DFT results

ScMnGe2 in Pbam by DFT-r2SCAN → nearest neighbours (Ge–Ge) 2.46 Å, nearest neighbours (Mn–Ge) 2.48 Å, nearest neighbours (Sc–Ge) 2.75 Å
Sc3S2 in R-3c by DFT-r2SCAN → nearest neighbours (Sc–S) 2.51 Å
Cs2Pt3PaO12 in R-3m by DFT-r2SCAN → nearest neighbours (Pt–O) 1.95 Å, nearest neighbours (Pa–O) 2.13 Å, nearest neighbours (Cs–O) 3.12 Å
Ba2DyWO6 in C2/m by r²SCAN+U → nearest neighbours (W–O) 1.92 Å, nearest neighbours (Dy–O) 2.23 Å, nearest neighbours (Ba–O) 2.84 Å